Relaxed structures from a DFT study of Sn on Ga's site next to interstitial H in GaN (P63mc)

They can include metastable forms and reference structures, such as a clean host or a free molecule. Learned potentials proposed many of the starting structures, and made any amorphous part.

A periodic cell (Ga77HN78Sn), relaxed in HSE06:
157
Lattice="11.1438 -2.7574 5.1846 -1.592 -8.2721 10.3692 6.3679 -5.5148 -10.3692" pbc="T T T"
N 7.956 -6.425 -8.423
Ga 6.358 -7.341 -7.778
N 9.533 -7.351 -5.83
N 12.692 -7.351 -5.824
N 6.361 -7.348 -5.825
N 4.753 -4.607 -5.783
Ga 6.376 -9.186 -5.189
Ga 4.77 -6.442 -5.169
Ga 7.949 -6.432 -5.182
Ga 11.114 -6.431 -5.189
N 6.372 -9.193 -3.235
N 9.555 -9.188 -3.233
N 12.735 -9.185 -3.231
N 15.911 -9.178 -3.228
N 4.774 -6.45 -3.22
N 7.953 -6.435 -3.229
N 11.126 -6.432 -3.236
N 3.181 -3.704 -3.228
N 6.362 -3.678 -3.23
Ga 4.772 -10.087 -2.595
Ga 7.964 -10.115 -2.607
Ga 11.148 -10.105 -2.593
Ga 14.324 -10.107 -2.591
Ga 6.369 -7.359 -2.586
Ga 9.543 -7.353 -2.592
Ga 12.712 -7.349 -2.589
Ga 4.78 -4.61 -2.591
Ga 7.954 -4.595 -2.594
Ga 15.864 -7.354 -2.54
N 4.724 -9.988 -0.652
N 11.134 -4.606 -0.654
N 7.957 -10.119 -0.646
N 11.152 -10.105 -0.638
N 14.327 -10.109 -0.637
N 6.38 -7.355 -0.635
N 9.549 -7.359 -0.639
N 12.726 -7.351 -0.637
N 3.159 -7.322 -0.633
N 4.802 -4.63 -0.639
N 7.968 -4.6 -0.64
N 3.245 -1.944 -0.628
Sn 4.887 -12.013 0.01
Ga 8.056 -11.941 0.005
Ga 11.21 -11.94 0.012
Ga 14.347 -11.944 0.001
Ga 6.365 -9.184 0.005
Ga 9.555 -9.194 -0.003
Ga 12.737 -9.186 0.002
Ga 4.781 -6.453 0
Ga 7.963 -6.434 0
Ga 11.136 -6.437 0
Ga 14.314 -6.437 0.01
Ga 3.21 -3.737 0.007
Ga 6.377 -3.689 -0.001
Ga 9.554 -3.68 -0.005
Ga 1.628 -1.007 0.003
N 7.949 -11.953 1.948
N 9.549 -3.678 1.949
N 9.55 -14.706 1.953
N 11.147 -11.944 1.965
N 14.321 -11.946 1.951
N 3.163 -9.172 1.962
N 6.354 -9.193 1.961
N 9.541 -9.196 1.952
N 12.728 -9.194 1.955
N 1.58 -6.424 1.958
N 4.776 -6.435 1.955
N 7.958 -6.434 1.954
N 11.136 -6.44 1.954
N 3.188 -3.684 1.958
N 6.369 -3.677 1.955
N 4.701 -11.906 2.14
Ga 6.345 -12.856 2.607
Ga 9.551 -12.869 2.59
Ga 12.734 -12.866 2.601
Ga 4.748 -10.063 2.649
Ga 7.947 -10.11 2.593
Ga 11.136 -10.108 2.596
Ga 14.318 -10.109 2.6
Ga 6.368 -7.352 2.594
Ga 9.546 -7.356 2.591
Ga 12.727 -7.36 2.597
Ga 3.177 -7.338 2.59
Ga 1.587 -4.583 2.584
Ga 4.779 -4.597 2.595
Ga 7.958 -4.597 2.593
Ga 11.143 -4.597 2.577
Ga 3.183 -1.84 2.586
Ga 6.364 -1.839 2.594
N 14.194 -15.639 4.532
N 9.536 -12.863 4.544
N 1.6 -10.117 4.542
N 7.95 -10.107 4.547
N 11.129 -10.104 4.549
N 3.195 -7.351 4.538
N 6.371 -7.353 4.546
N 9.548 -7.351 4.544
N 12.726 -7.351 4.549
N 1.594 -4.58 4.53
N 4.774 -4.594 4.546
N 7.949 -4.602 4.546
N 11.138 -4.585 4.537
N 6.362 -12.867 4.558
N 12.711 -12.856 4.555
N 4.769 -10.086 4.592
Ga 1.612 -6.418 5.146
Ga 12.67 -14.692 5.197
Ga 4.762 -11.943 5.18
Ga 7.948 -11.943 5.187
Ga 11.121 -11.94 5.185
Ga 14.282 -11.906 5.197
Ga 3.172 -9.179 5.203
Ga 6.367 -9.183 5.201
Ga 9.541 -9.187 5.185
Ga 12.714 -9.18 5.189
Ga 4.783 -6.43 5.178
Ga 7.957 -6.433 5.185
Ga 11.137 -6.43 5.179
Ga 3.184 -3.673 5.18
Ga 6.362 -3.672 5.184
Ga 9.531 -3.677 5.186
N 12.704 -14.7 7.148
N 7.951 -11.943 7.138
N 11.131 -11.944 7.141
N 9.547 -9.185 7.14
N 1.635 -6.414 7.078
N 4.803 -6.424 7.129
N 7.968 -6.428 7.137
N 11.14 -6.42 7.132
N 3.176 -9.188 7.157
N 6.37 -9.187 7.151
Ga 0.035 -7.373 7.626
Ga 9.538 -12.869 7.768
Ga 12.726 -12.863 7.778
Ga 1.593 -10.153 7.773
Ga 4.776 -10.113 7.777
Ga 7.96 -10.108 7.781
Ga 11.136 -10.106 7.776
Ga 3.224 -7.334 7.77
Ga 6.383 -7.349 7.781
Ga 9.556 -7.347 7.776
H 1.532 -8.238 9.02
N 0.707 -7.762 9.384
N 4.805 -10.128 9.73
N 7.972 -10.112 9.736
N 11.149 -10.112 9.733
N 3.309 -7.353 9.739
N 6.411 -7.355 9.73
N 9.566 -7.352 9.732
Ga 11.141 -11.972 10.331
Ga 3.223 -9.215 10.372
Ga 6.379 -9.19 10.365
Ga 9.556 -9.188 10.364
N 11.144 -11.997 12.264
N 6.36 -9.184 12.317
N 9.556 -9.193 12.342
Ga 7.936 -10.116 12.956

A periodic cell (Ga77HN78Sn, charge +1, net moment 1 μB), relaxed in HSE06:
157
Lattice="11.1438 -2.7574 5.1846 -1.592 -8.2721 10.3692 6.3679 -5.5148 -10.3692" pbc="T T T"
N 7.959 -6.433 -8.421
Ga 6.366 -7.356 -7.777
N 9.547 -7.353 -5.829
N 12.721 -7.359 -5.83
N 6.368 -7.348 -5.827
N 4.769 -4.602 -5.803
Ga 6.375 -9.188 -5.201
Ga 4.774 -6.443 -5.177
Ga 7.96 -6.441 -5.177
Ga 11.133 -6.437 -5.185
N 6.378 -9.184 -3.246
N 9.558 -9.189 -3.24
N 12.736 -9.192 -3.235
N 15.915 -9.196 -3.235
N 4.776 -6.438 -3.228
N 7.962 -6.434 -3.229
N 11.141 -6.434 -3.235
N 3.184 -3.681 -3.228
N 6.368 -3.679 -3.229
Ga 4.774 -10.08 -2.658
Ga 7.969 -10.107 -2.615
Ga 11.145 -10.111 -2.597
Ga 14.319 -10.118 -2.594
Ga 9.553 -7.354 -2.594
Ga 12.724 -7.357 -2.592
Ga 15.869 -7.383 -2.55
Ga 6.372 -7.347 -2.597
Ga 4.777 -4.598 -2.594
Ga 7.962 -4.595 -2.594
N 6.447 -12.934 -0.693
N 7.978 -10.102 -0.662
N 4.759 -10.01 -0.693
N 11.149 -10.111 -0.643
N 14.328 -10.108 -0.644
N 9.555 -7.351 -0.641
N 12.736 -7.353 -0.641
N 3.177 -7.331 -0.644
N 6.375 -7.338 -0.643
N 4.782 -4.598 -0.642
N 7.963 -4.593 -0.642
N 11.146 -4.599 -0.644
N 3.2 -1.855 -0.644
Sn 4.799 -11.936 -0.009
Ga 8.009 -11.943 -0.009
Ga 11.157 -11.946 -0.004
Ga 14.324 -11.945 -0.016
Ga 6.4 -9.155 -0.008
Ga 9.567 -9.185 -0.006
Ga 12.737 -9.19 -0.003
Ga 4.778 -6.428 -0.003
Ga 7.969 -6.425 -0.004
Ga 11.145 -6.434 -0.003
Ga 14.321 -6.435 0.008
Ga 3.192 -3.689 -0.004
Ga 6.371 -3.678 -0.005
Ga 9.555 -3.681 -0.012
Ga 1.614 -0.976 -0.002
H 6.443 -10.987 0.953
N 9.55 -14.708 1.949
N 14.317 -11.939 1.938
N 3.185 -9.193 1.948
N 9.553 -9.192 1.95
N 12.733 -9.189 1.95
N 4.775 -6.434 1.95
N 3.184 -3.678 1.949
N 6.368 -3.679 1.95
N 9.552 -3.685 1.945
N 7.97 -11.955 1.966
N 11.146 -11.948 1.951
N 6.368 -9.182 1.966
N 1.591 -6.434 1.952
N 7.962 -6.435 1.95
N 11.143 -6.436 1.951
N 4.75 -11.964 2.054
Ga 6.395 -12.893 2.636
Ga 9.573 -12.879 2.599
Ga 12.736 -12.866 2.584
Ga 4.768 -10.076 2.636
Ga 7.975 -10.103 2.61
Ga 11.146 -10.109 2.59
Ga 14.323 -10.101 2.586
Ga 9.553 -7.353 2.59
Ga 12.734 -7.353 2.591
Ga 3.183 -7.347 2.59
Ga 6.369 -7.331 2.599
Ga 1.593 -4.595 2.586
Ga 4.775 -4.595 2.588
Ga 7.957 -4.599 2.585
Ga 11.144 -4.601 2.583
Ga 3.187 -1.844 2.59
Ga 6.363 -1.844 2.584
N 14.265 -15.661 4.518
N 9.553 -12.869 4.549
N 12.735 -12.869 4.543
N 1.598 -10.115 4.542
N 11.143 -10.109 4.544
N 3.187 -7.357 4.54
N 6.366 -7.356 4.548
N 9.551 -7.355 4.544
N 12.734 -7.347 4.544
N 1.596 -4.594 4.538
N 4.775 -4.599 4.54
N 7.949 -4.607 4.54
N 11.142 -4.595 4.543
N 6.372 -12.87 4.565
N 4.776 -10.109 4.565
N 7.961 -10.111 4.554
Ga 12.687 -14.701 5.187
Ga 4.773 -11.952 5.193
Ga 7.965 -11.947 5.195
Ga 11.138 -11.944 5.185
Ga 14.291 -11.902 5.183
Ga 3.179 -9.189 5.191
Ga 6.372 -9.19 5.195
Ga 9.554 -9.19 5.188
Ga 12.727 -9.18 5.183
Ga 1.6 -6.432 5.168
Ga 4.775 -6.434 5.182
Ga 7.957 -6.444 5.185
Ga 11.141 -6.44 5.182
Ga 3.187 -3.677 5.177
Ga 6.36 -3.682 5.182
Ga 9.533 -3.721 5.187
N 12.729 -14.709 7.135
N 7.962 -11.947 7.143
N 11.146 -11.949 7.138
N 3.184 -9.192 7.141
N 6.37 -9.193 7.143
N 9.554 -9.192 7.141
N 1.605 -6.432 7.123
N 4.779 -6.434 7.134
N 7.961 -6.438 7.137
N 11.143 -6.433 7.136
Ga 0.026 -7.372 7.711
Ga 9.553 -12.87 7.773
Ga 12.733 -12.869 7.777
Ga 1.598 -10.119 7.772
Ga 4.778 -10.113 7.775
Ga 7.963 -10.11 7.779
Ga 11.144 -10.11 7.776
Ga 3.194 -7.354 7.769
Ga 6.368 -7.355 7.772
Ga 9.553 -7.354 7.776
N 4.78 -10.113 9.728
N 7.964 -10.109 9.736
N 11.146 -10.112 9.733
N 3.203 -7.358 9.725
N 6.371 -7.354 9.724
N 9.555 -7.352 9.733
Ga 11.146 -11.958 10.354
Ga 3.193 -9.197 10.365
Ga 6.366 -9.19 10.358
Ga 9.555 -9.191 10.361
N 11.147 -11.966 12.307
N 6.36 -9.189 12.315
N 9.554 -9.191 12.339
Ga 7.941 -10.122 12.911
